r²SCAN predicts that a (010)-cut slab of Hf2CuGe (hafnium copper germanide) (around 8 Å in thickness, indices relative to the ordered structure's axes) has a work function φ of 3.71 eV. HISS predicts that substitutional Mg on the Zn site (site 3 of 3) in orthorhombic Sr2Pd4Zn5 intermetallic (Fmmm) (1 of 15 replaced) has a density of states within about 0.4 eV of the Fermi energy of 0.290 states/eV per atom. r²SCAN gives a neutral missing Te atom (next to 3 Cd and 1 Hg) in monoclinic Cd5HgSe4Te2 (Cm) (36-atom simulation cell, with respect to the elemental phases) an E_f of 1.79 eV. GGA-PBEsol gives Cd5STe3Se (Cm) an E_form of -0.34 eV per atom.